First-principles data

[r²SCAN] BeAl2Se4 (Fd-3m): bulk modulus K = 79 GPa
[HSE06] LaFe3IrSb12 (R-3), temperature: 300: BTE-calculated κ_latt in the direction of easiest heat flow at 300 K (DFT-HSE06) = 1.88 W/m·K, mean lattice contribution to the thermal conductivity at 300 K with all elements monoisotopic (Boltzmann equation, HSE06) = 1.83 W/m·K, 4-phonon scattering normalised by total scattering for heat-transporting modes at 300 K (phonon Boltzmann equation, HSE06 hybrid DFT) = 15.9 %, κ-weighted median phonon MFP (HSE06, BTE, 300 K) = 8.8 nm, a-axis lattice thermal conductivity at 300 K (BTE, HSE06) = 1.78 W/m·K, b-axis lattice thermal conductivity at 300 K (HSE06, phonon BTE) = 1.78 W/m·K